Calculated properties

A small electron polaron in CuMg2AlSe4 in I-42m was studied in r²SCAN (remark: no self-trapped carrier was found), where its polaron self-trapping energy equals 0.00 eV.